1. Ru5Si3 (100)/AlF3 (0001) junction: r2SCAN+rVV10 shortest interfacial contact distance 1.70 Å, interface dipole -2.35 eV
2. Ni4RhBe4Si (P4/m), (310) surface, no spin: r2SCAN meta-GGA surface energy 2.36 J/m2
3. ZrS2 on PtTeS: HSE06 with r2SCAN's spin-orbit shift calculated energy gap of PtTeS 1.23 eV, calculated energy gap of ZrS2 1.98 eV
4. Cu3NbSe4 (110) with a K2Te (110) overlayer: r2SCAN+rVV10 with HSE06 band edges valence band lineup (K2Te measured from Cu3NbSe4) 0.103 eV, conduction band lineup (K2Te measured from Cu3NbSe4) 0.736 eV
5. NaMgF3 (101)/SrBi2Ta2O9 (100) junction, coincidence cell 2: r2SCAN+rVV10 shortest interfacial contact distance 2.00 Å
6. CuGaS2 (110) with a SrO (100) overlayer: r2SCAN+rVV10 with HSE06 band edges valence band lineup (SrO measured from CuGaS2) -1.88 eV, conduction band lineup (SrO measured from CuGaS2) 0.714 eV
7. GaO2H (100) with an AlO2H (100) overlayer: r2SCAN+rVV10 with HSE06 band edges valence band lineup (AlO2H measured from GaO2H) 0.378 eV, conduction band lineup (AlO2H measured from GaO2H) 2.70 eV
8. WTe2 (001)/hexagonal GaN (10-10) junction: r2SCAN+rVV10 shortest interfacial contact distance 3.10 Å, interface dipole -0.309 eV
9. AlGaAs2 (100) [zincblende (110)] with a NaErS2 (10-14) overlayer, coincidence cell 2: r2SCAN+rVV10 with HSE06 band edges (remark: 4f levels left out) valence band lineup (NaErS2 measured from AlGaAs2) -1.78 eV, conduction band lineup (NaErS2 measured from AlGaAs2) -0.387 eV
10. cubic TaN (100)/MgO (100) interface, coincidence cell 2: r2SCAN+rVV10 with HSE06 band edges (remark: this method failed a lab check: a barrier's change between two metals on one substrate) Φ_Bn 1.36 eV, Φ_Bp 5.34 eV
11. junction between In0.75Al0.25As0.75Sb0.25 and InAsSb (25% Sb) grown on InAs(001): HSE06+SOC conduction band lineup (InAs0.75Sb0.25 measured from In0.75Al0.25As0.75Sb0.25) -0.307 eV, valence band lineup (In0.75Al0.25As0.75Sb0.25 measured from InAs0.75Sb0.25) -0.184 eV, calculated energy gap of In0.75Al0.25As0.75Sb0.25 0.554 eV, calculated energy gap of InAs0.75Sb0.25 0.0625 eV
12. junction between In0.5Ga0.5As0.9375P0.0625 and In0.5Al0.5As0.75P0.25 grown on InP(001): HSE06+SOC conduction band lineup (In0.5Al0.5As0.75P0.25 measured from In0.5Ga0.5As0.9375P0.0625) 0.584 eV, valence band lineup (In0.5Ga0.5As0.9375P0.0625 measured from In0.5Al0.5As0.75P0.25) 0.307 eV, calculated energy gap of In0.5Ga0.5As0.9375P0.0625 0.698 eV, calculated energy gap of In0.5Al0.5As0.75P0.25 1.59 eV
13. InF3 (01-12)/Ba5Nb4O15 (0001) junction: r2SCAN+rVV10 work of separation 0.298 J/m2, shortest interfacial contact distance 2.78 Å, interface dipole -0.133 eV
14. SnS (100)/KDyS2 (10-14) junction: r2SCAN+rVV10 work of separation 0.476 J/m2, shortest interfacial contact distance 2.88 Å, interface dipole 0.627 eV
15. Ag2ZnSnS4 (110)/SrNb2O6 (011) junction: r2SCAN+rVV10 work of separation 0.708 J/m2, shortest interfacial contact distance 2.30 Å, interface dipole 2.47 eV
16. P4/mbm V3B2(100) on R-3c InF3(01-12): r2SCAN+rVV10 shortest interfacial contact distance 1.95 Å, interface dipole -0.00157 eV